- reaction Ru(EtCp)* + O* → Ru(cyclo[C(CH2CH3)CCHCHCH])* + OH* on Ru(10-15): harmonic transition-state theory on rev-vdW-DF2 (remark: this method missed its lab check on barriers; the barrier may be far too high, as the path may not begin at the reactant's lowest pose) log10 of the forward rate constant in s⁻¹ (200 °C, per site at unit coverages) -2.4, log10 of the forward rate constant in s⁻¹ (300 °C, per site at unit coverages) 0.4, log10 of the forward rate constant in s⁻¹ (400 °C, per site at unit coverages) 2.3, log10 of the backward rate constant in s⁻¹ (300 °C, per site at unit coverages) 4.1